Calculated properties

When orthorhombic Ba3Dy2Ag2O5Te2 [Cmc2_1] is calculated with r²SCAN+rVV10 (remark: 4f moments left out), the magnetization M is 0.00 μ_B/atom.
We ran r2SCAN meta-GGA on orthorhombic Zn2CrSe3 [Imm2] and found that its magnetization M is 0.67 μ_B/atom.
We ran DFT (PBEsol) on TaCrGe [P-62m] and found that its magnetization M is 0.00 μ_B/atom.
We ran r²SCAN+rVV10 on LiInTe2 [R-3m] and found that its magnetization M is 0.00 μ_B/atom.
We ran r2SCAN meta-GGA on orthorhombic SrYTi2O6 [Pmn2_1] and found that its magnetization M is 0.10 μ_B/atom.
We ran HSE06 hybrid DFT on tetragonal K2MgH4 [I4/mmm] and found that its magnetization M is 0.00 μ_B/atom.
When tetragonal Au5InSi [P4/mmm] is calculated with r2SCAN meta-GGA, the magnetization M is 0.00 μ_B/atom.
We ran r2SCAN meta-GGA on cubic CrAl4 [Im-3m] and found that its magnetization M is 0.00 μ_B/atom.
When orthorhombic Pt3Pb2Sb [Cmcm] is calculated with r²SCAN+rVV10, the magnetization M is 0.00 μ_B/atom.
We ran r2SCAN meta-GGA on rhombohedral CaAgTiNbO6 [R3] and found that its magnetization M is 0.00 μ_B/atom.
When MgWO4 [P-43m] is calculated with r²SCAN+U, the magnetization M is 0.00 μ_B/atom.
We ran r2SCAN meta-GGA on SrTi2SnO6 [R32] and found that its magnetization M is 0.00 μ_B/atom.
We ran r²SCAN+rVV10 on rhombohedral TlAgBi2Se4 [R-3m] and found that its magnetization M is 0.00 μ_B/atom.
We ran DFT (PBEsol) on cubic ErCoSb [F-43m] (remark: 4f moments left out) and found that its magnetization M is 0.23 μ_B/atom.
We ran r2SCAN meta-GGA on RaIn4Se7 [P31] and found that its magnetization M is 0.00 μ_B/atom.
When cubic Mg2NiZn [Fm-3m] is calculated with r2SCAN meta-GGA, the magnetization M is 0.00 μ_B/atom.
When cubic LiZrPdIn [F-43m] is calculated with r2SCAN meta-GGA, the magnetization M is 0.00 μ_B/atom.
We ran r2SCAN meta-GGA on cubic Be3Al2Th3O12 [Ia-3d] and found that its magnetization M is 0.00 μ_B/atom.
We ran HSE06 hybrid DFT on Sr3As4 [Fdd2] and found that its magnetization M is 0.00 μ_B/atom.
When Zn2GeSiAs4 [I-4] is calculated with HSE06 hybrid DFT, the magnetization M is 0.00 μ_B/atom.
When In2Se3 [P63mc] is calculated with r²SCAN+rVV10, the magnetization M is 0.00 μ_B/atom.
When MgGe3Se6 [R3] is calculated with r²SCAN+rVV10, the magnetization M is 0.00 μ_B/atom.
We ran r2SCAN meta-GGA on RbLiSi2Te3 [R3c] and found that its magnetization M is 0.00 μ_B/atom.
When orthorhombic CsAlSb4 [Pnma] is calculated with r²SCAN+rVV10, the magnetization M is 0.00 μ_B/atom.
When orthorhombic Cs2GaP [Fmmm] is calculated with r2SCAN meta-GGA, the magnetization M is 0.00 μ_B/atom.
We ran r2SCAN meta-GGA on tetragonal ZnSc12N13 [I4/m] and found that its magnetization M is 0.02 μ_B/atom.
We ran r2SCAN meta-GGA on hexagonal Ca4DyO5 [P6_3/mmc] (remark: 4f moments left out) and found that its magnetization M is 0.00 μ_B/atom.
We ran DFT (PBEsol) on hexagonal TbCoGeH2 [P6_3/mmc] (remark: 4f moments left out) and found that its magnetization M is 0.00 μ_B/atom.
When TmAuTe2 [C2/m] is calculated with r²SCAN+rVV10 (remark: 4f moments left out), the magnetization M is 0.00 μ_B/atom.
We ran r2SCAN meta-GGA on monoclinic Sc2Be4C5 [C2/m] and found that its magnetization M is 0.00 μ_B/atom.
We ran r2SCAN meta-GGA on YbCuZn2 [Cmcm] and found that its magnetization M is 0.00 μ_B/atom.
We ran r²SCAN+rVV10 on cubic TiSeS [F-43m] and found that its magnetization M is 0.00 μ_B/atom.